Calculations on Ce3LiSiS7 in P63, No. 173 with r2SCAN yield an electron DOS mass mde of 7.9 m_e, an effective conduction band density of states (300 K) of 5.6e+20 per cm³, a CB1–CB2 separation within the CBM spin channel of 0.00 eV, an energy of the opposite-spin conduction band minimum above the CBM of 0.26 eV, a mdh* of 27 m_e and an effective valence band density of states (300 K) of 3.5e+21 per cm³.

Calculations on LaIr2In7 in I4/mmm with r2SCAN yield a 11 component of the elastic stiffness tensor in Voigt notation of 142 GPa, a 12 component of the elastic stiffness tensor in Voigt notation of 50.1 GPa, a 13 component of the elastic stiffness tensor in Voigt notation of 60.0 GPa, a 33 component of the elastic stiffness tensor in Voigt notation of 124 GPa, a 44 component of the elastic stiffness tensor in Voigt notation of 35.7 GPa and a 66 component of the elastic stiffness tensor in Voigt notation of 40.2 GPa.